Within HSE06 on r2SCAN geometries, an H atom (neighbours Ga at 1.73 Å (which has 4 O), In at 2.04 Å (5 O); nearest O at 2.60 and 2.83 Å) at an O vacancy holding two H (charge +2; as one H on metal and a hydroxyl; the missing O was bonded to 1 In, 1 Ga and 1 Zn; nearest metals Ga at 2.0 Å, In at 2.2 Å, Zn at 2.2 Å, Ga at 3.2 Å and Ga at 3.8 Å) in amorphous In-Ga-Zn oxide (In:Ga:Zn = 1:4:1) (remark: such values missed their lab check, which had only other elements; a learned potential made the glass) is found to have a ²H quadrupole coupling constant C_Q of 0.056 MHz and a ηQ of 0.25.

Within optB86b-vdW on r2SCAN geometries, a Ti(i) center in RuSi (space group Pm-3m, no. 221) (remark: not checked against measurements; it pushes an atom of Si off its site) is found to have a solution energy of Ti relative to bulk Ti of 5.13 eV.

Within rev-vdW-DF2, the reaction Pt(Cp)* + O* → Pt* + cyclo[CH(O)CHCHCHCH]* on Pt(111) (remark: this method puts whole depositions too far uphill) is found to have a reaction energy at infinite separation of the adsorbed species of 0.24 eV.

A H(As) center in Al2AsSb (space group P-4m2, no. 115) (chemically ordered alloy, elemental reservoirs (Δμi = 0 for all species)) was studied in rev-vdW-DF2 with HSE06 band edges (remark: not checked against measurements), where its defect formation energy at mid-gap equals 2.82 eV and its ground-state defect charge for EF − EV = Eg/2 equals 0.00 e.

Within r2SCAN, an O atom (bonded to 1 In and 2 Ga; 2.69 Å from the defect) at an O vacancy holding two H (charge 0; as two H on metals; the missing O was bonded to 2 In and 2 Ga; nearest metals Ga at 2.2 Å, Ga at 2.2 Å, In at 2.3 Å, In at 2.8 Å and In at 3.4 Å) in a-InGaO (In:Ga = 1:1) (remark: not checked against measurements; a learned potential made the glass; with the core hole its sign may differ) is found to have an initial-state contribution to the O 1s binding energy shift from the average over O atoms in the defect-free film of 0.37 eV and an O 1s binding energy shift in the initial-state approximation, relative to the same atom without the defect of 0.29 eV.

An As(In) center in InP (charge +1, spin 1/2, about Td symmetry, nucleus: In with 4 P at 2.55 to 2.61 Å, 2.61 Å from the atom with the most spin, mean of 12 alike) was studied in PBEsol on HSE06 geometries (remark: the isotropic part lacks core polarization), where its ¹¹⁵In isotropic hyperfine constant equals -3.22 MHz and its ¹¹⁵In anisotropic HF coupling A_aniso (A∥ = A_iso + 2A_aniso) equals 1.50 MHz.

The Ga(Zr)–La(Zr) pair in baddeleyite (O2Zr) (charge -1, spin 1/2, about C1 symmetry, nucleus: O with 1 Ga at 1.93 Å, 1 O at 2.12 Å, 1 Zr at 2.13 Å and 1 La at 2.48 Å, 2.12 Å from the atom with the most spin) was studied in r2SCAN on HSE06 geometries (remark: this charge is never the stable one; in a test radical the isotropic part was over 25% off the all-electron value), where its ¹⁷O isotropic hyperfine coupling constant equals -87.2 MHz and its ¹⁷O dipolar hyperfine coupling T (A∥ = a_iso + 2T) equals -73.6 MHz.

Within HSE06, the Ti(Hf)–Y(Hf) pair in monoclinic HfO2 (charge 0, spin 1/2, about C1 symmetry, nucleus: O with 1 Ti at 1.87 Å, 1 Hf at 2.13 Å and 1 Y at 2.46 Å, 2.26 Å from the atom with the most spin) (remark: a lower, rearranged state exists) is found to have a ¹⁷O isotropic hyperfine coupling constant of -39.9 MHz, a ¹⁷O dipolar hyperfine coupling T (A∥ = a_iso + 2T) of -45.0 MHz, a ¹⁷O nuclear quadrupole coupling e²Qq/h of -4.37 MHz, a quadrupolar asymmetry parameter ηQ of 0.75, a spin-up minus spin-down electron count in the atom's Voronoi cell of 0.278 electrons and an atomic s spin population ρs (PAW sphere) of 0.007 electrons.

Within r2SCAN, interstitial C near the interface of amorphous Al2O3 on amorphous InGaZn4O7 (2.0 Å into the amorphous Al2O3 from interface 2, bonded to 1 Al + 2 O at charge +2, bonded to 2 Al + 1 O at charge 0, Fermi level at the VBM of amorphous InGaZn4O7, against graphite) (remark: one site in one model; not checked against measurements) is found to have a formation energy of the defect with charge q = 0 of 5.49 eV.

a near-interface Ga vacancy with 2 added H in an amorphous Al2O3/amorphous InGaZnO4 stack (2.2 Å into the a-InGaZnO4 from interface 1) was studied in HSE06 (remark: one site in one model), where its net magnetic moment (spin only) in charge state +3 equals 2 μ_B and its Hirshfeld spin moment of the O atom carrying the most spin, charge state +3 equals 0.96 μ_B.

Within r2SCAN with a full core hole, an O atom (neighbours In at 2.06 Å (which has 6 O), In at 2.12 Å (5 O), In at 2.13 Å (6 O), In at 2.18 Å (6 O)) in amorphous multicomponent oxide with In, Ga and Zn cations in a mole ratio of 3:2:1 (pristine structure from quench run 1, 1 eV line broadening, absolute energy scale set by the measured peak of ZnO) (remark: not checked against measurements; a learned potential made the glass) is found to have an absolute height of the 1st of 3 peaks in the oxygen K-edge absorption spectrum of 0.58 Mb, an absolute height of the 2nd of 3 peaks in the oxygen K-edge absorption spectrum of 1.11 Mb and a σ_abs at the 3rd of 3 O K-edge peaks of 0.88 Mb.

One impact of a neutral 25 eV Ar atom on Si(100)-(2×1), with one H on each dimer atom, after adding 5.1 HF per nm² (normal-incidence trajectory, lateral offset 1.55 Å from F (0.4 Å above top) and 1.44 Å from Si (0.5 Å below top), T = 0 K, evaluated when the force on the projectile is greatest) was studied in RPBE on r2SCAN geometries (remark: not checked against measurements; one trajectory, not a mean), where its E_pot relative to the resting slab plus the isolated projectile equals 4.68 eV.

Si–O bond cleavage in Si(OH)F2-OSiH3 (a cluster model of SiO2) by HF in aqueous solution (6 additional explicit water molecules, 1 M etchant, associative mechanism) was studied in PBE0-D3(BJ)/SMD//B3LYP-D4 (remark: this method missed its lab check), where its G(reactant complex) − G(separated reactants) at 25 °C equals 15.1 kJ mol⁻¹, its G(TS1) − G(separated reactants) for Si–F formation at 25 °C equals 33.1 kJ mol⁻¹, its G(first intermediate, adduct) − G(separated reactants) at 25 °C equals 4.8 kJ mol⁻¹, its second-intermediate free energy referenced to the free reactants (adduct, 25 °C) equals 32.7 kJ mol⁻¹, its free energy at 25 °C of the third activated complex (cleavage of the Si-O bond) with the separated reactants taken as zero equals 42.7 kJ mol⁻¹ and its Gibbs free energy change from the separated reactants to the product complex at 25 °C equals 20.3 kJ mol⁻¹.

The Mn(Ga)–P(N) pair in GaN (charge +1, spin 3/2, about Cs symmetry, nucleus: N with 1 Mn at 1.89 Å and 3 Ga at 1.98 to 1.99 Å, 1.89 Å from the atom with the most spin) was studied in HSE06, where its net p-electron spin within the atom's projector augmented-wave sphere equals -0.082 electrons.

A Ga atom (bonded to 4 O; 3.64 Å from the defect) at an O vacancy (charge 0; the missing O was bonded to 1 In and 2 Ga; nearest metals Ga at 1.4 Å, Ga at 1.5 Å, In at 3.3 Å, In at 3.4 Å and Ga at 3.5 Å) in amorphous multicomponent oxide with In, Ga and Zn cations in a mole ratio of 1:2:1 was studied in r2SCAN (remark: not checked against measurements; a learned potential made the glass; includes a lasting rearrangement of the glass; with the core hole its sign may differ), where its initial-state contribution to the Ga 1s binding energy shift from the average over Ga atoms in the defect-free film equals 0.10 eV and its Ga 1s binding energy shift in the initial-state approximation, relative to the same atom without the defect equals -0.12 eV.

Within r2SCAN+rVV10, the reaction O-H* + Co(MeCp)2 → O-Co(MeCp)* + MeCpH (first ligand exchange) on hydroxylated α-cristobalite SiO2(101) with 4.9 single silanols per nm² (A = 1.63 nm² per surface cell) (remark: not checked against measurements; its electronic state is in doubt) is found to have a ΔE_rxn from the separated reactants to the separated products of 0.91 eV, an E(separated products, best site found) − E(separated reactants) of 0.55 eV and a ΔE_des of the gaseous product of 0.72 eV.

the gas-phase conversion of TiCl4 to Ti(CH3CH2O)Cl3 via protonolysis by CH3CH2OH with release of HCl was studied in r2SCAN-D4//ωB97X-D3(BJ) (remark: the same calculation in ωB97M-V missed its lab check on activation energies), where its enthalpic barrier at 298 K from infinitely separated reactants along the singlet reaction path equals 2.5 kJ mol⁻¹.

Within ωB97M-V//r2SCAN+rVV10, the ligand transfer F* + B(CH3)3 → CH3* + BF(CH3)2, which hands CH3 to a top Al atom (originally bonded to 3 O and 3 F) on fluorinated α-Al2O3 (0001) surface with an F coverage of 15.3 nm⁻² (surface area of 1.37 nm² per cell) (remark: r2SCAN+rVV10 missed its lab check on barriers; a surface atom is also pulled from its site) is found to have an activation energy Ea, referenced to the adsorbed state of 2.86 eV, a transition state energy with respect to the separated reactants of 2.53 eV and a reverse barrier height referenced to the adsorbed products of 0.63 eV.

The etch step CCl4(g) → CCl3 (near the surface, with no covalent bond to it) + Cl (on 1 Ti), with the surface's Ti-O and Ti-O parted, where the CCl3 is held as a cation (CCl4 breaking its C-Cl bond) on bare anatase TiO2(001) (surface area of 1.28 nm² per cell) was studied in transition-state theory on rev-vdW-DF2//r2SCAN+rVV10 (remark: not checked against measurements; the saddle may be that of another motion; the surface is metastable, as it has a lower form), where its base-10 logarithm of the forward rate per unoccupied site in s⁻¹, from the gas at 1 Torr, 25 °C equals -5.7, its base-10 logarithm of the forward rate per unoccupied site in s⁻¹, from the gas at 1 Torr, 250 °C equals -2.3, its base-10 logarithm of the forward rate per unoccupied site in s⁻¹, from the gas at 1 Torr, 600 °C equals -0.4, its log10 of the rate constant (s⁻¹) from the adsorbed state at 25 °C equals -1.7, its log10 of the rate constant (s⁻¹) from the adsorbed state at 250 °C equals 4.6 and its log10 of the rate constant (s⁻¹) from the adsorbed state at 600 °C equals 8.0.

iron-doped wurtzite AlN (8.33% of cation sites) (0 GPa, Al44Fe4N48 quasirandom supercell, single configuration, one polar domain) was studied in r2SCAN+rVV10, where its clamped-ion term e33^(0) equals -0.52 C/m², its internal-relaxation part of the piezoelectric stress coefficient e33 equals 1.97 C/m² and its C33 (clamped-ion) equals 462 GPa.

Within HSE06+D3(BJ), a Se vacancy with added F close to the interface between amorphous Al2O3 and the underlying monolayer WSe2 (within 1L WSe2, 1.6 Å away from interface no. 1) (remark: one site in one model) is found to have a net magnetic moment (spin only) in charge state -3 of 0.00 μ_B, a closest-neighbor bond length of the F atom, to Al, charge state -3 of 1.644 Å and an IAO atomic charge of F for the defect in charge state -3 of -0.60 e.

ferroelectric orthorhombic (Pca2_1) Hf0.5Zr0.5O2(001) sandwiched between NbN(110) electrodes under short-circuit conditions (film thickness 8 cation planes, ordered cation arrangement, misfit strain taken up by rock-salt NbN, sharp interfaces, no domain walls, P measured from cubic fluorite) was studied in TASK on r2SCAN+rVV10 geometries (remark: the same calculation in r2SCAN+rVV10 missed its lab check; includes any change in the interface's bonding), where its ΔφBn on switching P from pointing toward the electrode to pointing away from it equals 1.67 eV.

A Tc(Sn) center in rutile O2Sn (space group P42/mnm, no. 136) (total spin moment of 1 μB in the +2 charge state and 2 μB in the +1 charge state) was studied in DD-r2SCAN (remark: such values missed their lab check), where its energy released on relaxing charge state +2 from the equilibrium geometry of charge state +1 to its own equals 0.83 eV, its Huang–Rhys S of the final charge state +2 after a vertical transition at the geometry of charge state +1 equals 15, its effective phonon energy at charge +2, +2/+1 configuration coordinate equals 48 meV, its energy released on relaxing charge state +1 from the equilibrium geometry of charge state +2 to its own equals 0.82 eV, its Huang–Rhys S of the final charge state +1 after a vertical transition at the geometry of charge state +2 equals 15 and its effective phonon energy at charge +1, +2/+1 configuration coordinate equals 48 meV.

Within HSE06 on r2SCAN+rVV10 geometries, a positively charged hydrogen interstitial bound to N at the 180° domain wall on the (21-30) plane of wurtzite AlN (IDB* wall with one kink per 2.5 unit cells, moving by kink propagation, q = +1, wall area per defect 123 Å²) (remark: not checked against measurements) is found to have a ΔE‡ for motion of the undefected domain wall, same area of wall of 1.497 eV.

Within HSE06, H interstitial near the amorphous HfO2/amorphous In3GaZn2O8 interface (in a-HfO2, 5.6 Å from interface 2, nearest neighbours 1 Hf + 1 O (q = +1) and 2 Hf (q = -1), EF at the top of the a-In3GaZn2O8 valence band, vs. H2 molecules) (remark: one site in one model; its depth differs with its charge; not checked against measurements) is found to have a formation energy of the defect with charge q = -1 of 3.86 eV.

An H atom (neighbours In at 1.87 Å (which has 4 O), In at 2.03 Å (5 O); nearest O at 2.34 and 2.46 Å) at interstitial H (charge -1; as H on metal; nearest metals In at 1.9 Å, In at 2.0 Å, Zn at 2.5 Å, Zn at 2.8 Å and In at 3.0 Å) in a-InZnO (In:Zn = 2:1) was studied in HSE06 on r2SCAN geometries (remark: such values missed their lab check, which had only other elements; a learned potential made the glass; usually not the lowest form at this charge), where its ²H quadrupole coupling constant C_Q equals 0.036 MHz and its ηQ equals 0.67.

the gas-phase ion-pair formation e⁻ + FeCp(SiH3)(CO)2 → Fe(SiH3)(CO)2⁺ (rearranged) + Cp⁻ + e⁻ was studied in B2GP-PLYP-D3(BJ)//ωB97X-D3(BJ) (remark: not checked against measurements; the double hybrid and the other functionals disagree), where its thermochemical threshold at 0 K equals 11.08 eV.

Within ωB97M-V/C-PCM//B3LYP-D4, the aqueous cleavage of the B-N bond of B(NH2)2-NHB(NH2)2 (a cluster model of boron nitride) by HF (3 further explicit waters, etchant at 1 mol/L, associative path) (remark: this method missed its lab check; the change with temperature is unreliable; probably overstates the barrier, as another protonated group would leave first) is found to have a log10 k (Eyring, per bond, k in s⁻¹, 80 °C, 1 M etchant) of 4.3.

Within rev-vdW-DF2, the band of the symmetric N-C stretch of CH2 bonded to C and N (mixed with the N-Si stretch of SiH2 bonded to N and O; rock of CH3 bonded to C; the lower in wavenumber of 2 such; one mode per cell) at the reacting site before the step O-H* + O-SiH2(NEt2)* → (O)2SiH2* + HNEt2 (earlier: SiH2(NEt2)2 binds at O-H and loses NEt2 as HNEt2) on amorphous InGaZnO4 surface model (OH coverage = 6.9 nm⁻²) (in-plane cell area of 1.2 nm²) (remark: not checked against measurements; one small patch, and a learned potential made the glass) is found to have an out-of-plane IR intensity per cell of 0.3 km/mol.

An O atom (bonded to 1 In and 2 Ga; 3.01 Å from the defect) at an O vacancy (charge +2; the missing O was bonded to 1 In and 2 Ga; nearest metals Ga at 2.1 Å, Ga at 2.2 Å, In at 2.9 Å, In at 3.3 Å and Ga at 3.4 Å) in a-InGaO (In:Ga = 1:2) was studied in HSE06 on r2SCAN geometries (remark: such values missed their lab check; a learned potential made the glass), where its ¹⁷O quadrupole coupling constant (C_Q) equals 4.96 MHz.

the reaction Cu(Me-amd)* + H* → Cu* + HMe-amd* on Al/Cu-terminated η2-CuAl(001) (axes b < c < a) (HMe-amd: N,N'-dimethylacetamidine, Me-amd: N,N'-dimethylacetamidinate) was studied in r2SCAN+rVV10//rev-vdW-DF2 (remark: the same calculation in rev-vdW-DF2 missed its lab check; the saddle is only one stage's, and another may be higher; DFT didn't follow the whole path), where its Ea relative to separately adsorbed reactants equals 1.58 eV.

Within r2SCAN+rVV10, a C atom (bonded to H and 2 C; one of 5 alike) of intact adsorbed phenol on clean NiAl(110) (at a coverage of 1.08/nm²) is found to have a carbon–hydrogen bond length of 1.08 Å, a C-C bond distance of 1.39 Å and a vertical distance above the highest heavy atom of the adsorbate-free surface of 3.7 Å.